Calculated properties

Crystal & Space group & Case & Functional & Remark & Result \\
\hline
the reaction WOF4* → WF4* + O* on Si-terminated tetragonal WSi2(112) precovered with 6.4 Cl per nm² & - & 1.24 nm² cell & r²SCAN+rVV10//rev-vdW-DF2 & the same calculation in rev-vdW-DF2 missed its lab check on clean surfaces' barriers; the layer has a lower arrangement that the search missed; the saddle has no imaginary mode on a rigid slab; the surface itself rearranges; may include a further rebuilding of the surface & apparent activation energy relative to the gas-phase reactant 1.19 eV \\
the aqueous cleavage of the In-P bond of In(OH)2(H2O)-PH2 (a cluster model of InP) by HF & - & 1 further explicit water, etchant at 1 mol/L, an alternative to the lowest path found, a path on which the metal first binds the new group & PBE0-D3(BJ)/SMD//B3LYP-D4 & this method missed its lab check; the metal has fewer neighbors than in many solids, so may react far more easily than its film; the metal may hold too few waters; ωB97M-V's barriers on metals are below measured ones & ΔG‡ at 25 °C (maximum rise in G from the reactants or any prior minimum) 83.4 kJ mol⁻¹ \\
rutile stannic oxide & P4₂/mnm & substitutional Fe impurity at the Sn site (Fe_{Sn}), lowest-energy configuration for each charge state & r2SCAN & the supercell may bias an open shell's anisotropy; not checked against measurements & P_min (q = +1, EF at VBM), lowest principal value of the elastic dipole tensor Pij (P > 0 for expansion) -15.9 eV; middle principal elastic dipole moment at charge +1, Fermi level at VBM (sign convention: positive expands the crystal) -14.3 eV; elastic dipole tensor, max. principal value (q = +1, EF at VBM, > 0 for expansion) -9.5 eV \\
amorphous InGaO_x (In/Ga = 3/1) & - & O atom (bonded to 3 In and 1 Ga; 2.86 Å from the defect) at an O vacancy holding one H (charge +1; as H on metal; the missing O was bonded to 4 In; nearest metals In at 2.2 Å, In at 2.4 Å, In at 2.6 Å, In at 2.7 Å and Ga at 2.9 Å) & r2SCAN & not checked against measurements; a learned potential made the glass; without the cell's charged background, about 0.2 eV higher per unit of positive charge; with the core hole its sign may differ & O 1s binding energy shift in the initial-state approximation, relative to the O mean in the pristine film 0.14 eV; initial-state ΔBE(O 1s) vs. the same atom without the defect -0.24 eV \\
C-type yttrium(III) oxide & - & Ca–Hf complex (Ca_{Y}–Hf_{Y}), charge -1, spin 1/2, on the Y site with 6 O at a mean 2.28 Å and the Y site with 6 O at a mean 2.28 Å, about C1 symmetry, nucleus: Hf with 6 O at 2.06 to 2.20 Å, part of the defect, 3.53 Å from the atom with the most spin & DD-PBE0 on HSE06 geometries & hardly checked against measurements for such a metal; the isotropic part lacks core polarization & ¹⁷⁷Hf isotropic hyperfine parameter a_iso 9.84 MHz; axial part (A∥ − A_iso)/2 of the ¹⁷⁷Hf hyperfine tensor 0.14 MHz \\
4H-carborundum & P6₃mc & Mg–Si complex (Mg_{Si}–Si_{C}), quasi-cubic (k) C and Si sites, total magnetic moment 2 μ_B for q = +2 and 1 μ_B for q = +1, metastable configuration for q = +1 & DD-r²SCAN & one charge is never the lowest (negative U); it has rearranged away from the named sites & (+1/+2) defect level above the top of the valence band 2.20 eV; (+1/+2) defect level below the bottom of the conduction band 1.31 eV \\
reaction HfCpNCl* → HfCpCl* + N* on Hf/N-terminated HfN(100) & - & - & RPBE//rev-vdW-DF2 & - & activation barrier relative to the adsorbed reactant 2.66 eV \\
non-crystalline Hf₂Si₂O₅N₂ & - & one H2O molecule, most favorable site in one cell, center to nearest glass atom 2.22 Å before insertion, shortest contact after insertion 1.61 Å for H–O, no thermal motion & r²SCAN+rVV10 & a learned potential made the glass; bonds of the glass change; for the intact gas, which may also react with the glass & harmonic vibrational frequency of the guest's 7th highest mode with the glass atoms frozen 380 cm⁻¹; harmonic vibrational frequency of the guest's 8th highest mode with the glass atoms frozen 280 cm⁻¹; harmonic vibrational frequency of the guest's 9th highest mode with the glass atoms frozen 180 cm⁻¹ \\
β-Si₃N₄(0001) functionalized with 6.0 NH₂ and 6.0 NH per square nanometer & - & reaction N-InMe2* + N2H4 → N-InMe(NHNH2)* + CH4 (co-reactant's ligand exchange; following N-H* + InMe3 → N-InMe2* + CH4; the grafted In is bonded to one N and two NH2 of the surface), periodic cell with a 1.50 nm² cross section & transition-state theory on HSE06-D3(BJ)//r²SCAN+rVV10 & r2SCAN+rVV10 missed its lab check on barriers; other bonds change too & log10 k for the surface reaction of the adsorbed reactant (k in s⁻¹, 100 °C) -6.9; log10 k for the surface reaction of the adsorbed reactant (k in s⁻¹, 200 °C) -3.0; log10 k for the surface reaction of the adsorbed reactant (k in s⁻¹, 300 °C) -0.4; log10 k for the surface reaction of the adsorbed reactant (k in s⁻¹, 400 °C) 1.4 \\
initially clean Ru(101̄0) after adsorption of 1.1 F atoms per nm² & - & lateral cell area of 0.92 nm² & r²SCAN+rVV10 & r2SCAN+rVV10's magnetism here may be an artefact & back-bond scission count per cell 0 \\
reaction Ru(PF₃)₅(g) + e⁻ → Ru(PF₃)₄(g) + PF₃⁺(g) + 2e⁻ & - & - & B2GP-PLYP-D3(BJ)//ωB97X-D3(BJ) & not checked against measurements & minimum energy thermochemically required for the reaction at 0 K 13.30 eV \\
CuAu-ordered AlAs₂Ga & - & Fe in an interstitial position (Feᵢ), ordered alloy & HSE06 & a lower state may be missing; less sure for a partly filled d or f shell; a charge may not be stable; this method missed its lab check & (+1/+2) defect level above the top of the valence band 0.23 eV; (+1/+2) defect level below the bottom of the conduction band 1.61 eV \\
inward diffusion of C at the C49-TiSi₂(021) surface terminated by Si & - & axes a < c < b, 1.2 C atoms/nm², from its most stable site on the surface to that up to 2.37 Å deep & RPBE on rescaled rev-vdW-DF2 geometries & not checked against measurements; the real surface would probably be partly covered by its own adatoms & Ea (overall, without ZPE) 1.56 eV \\
tetragonal (P42/nmc) Hf0.5Zr0.5O2 with Tb on 18.8% of the cation sites and compensating vacancies on 4.69% of the O sites & - & stress-free, one quasi-random Hf13Zr13Tb6O61 cell & PBEsol & the same calculation in r2SCAN+rVV10 missed its lab check; the polar phase is strongly distorted; a more distorted form of the stress-free polar phase is lower; the tetragonal cell is distorted, and is tetragonal only on average; nearer to cubic than to tetragonal & relative energy with respect to the ferroelectric Pca2_1 phase -72.7 meV per formula unit \\
1T-HfS2 & P-3m1 & Pt on Hf's site, with the pure elements as reservoirs & rev-vdW-DF2 with HSE06 band edges & not checked against measurements & ΔHf (EF = E_VBM + Eg/2) 4.49 eV; energetically most favorable charge state, Fermi level halfway between VBM and CBM 0.00 e \\
an SnS-type monolayer of PbGeS2 (Ge and S above, Pb and S below) & - & in a form with the polar displacement turned along the zigzag axis, on the polar form's lattice & PBEsol & not checked against measurements & E − E_polar 80.88 meV per 4-atom cell \\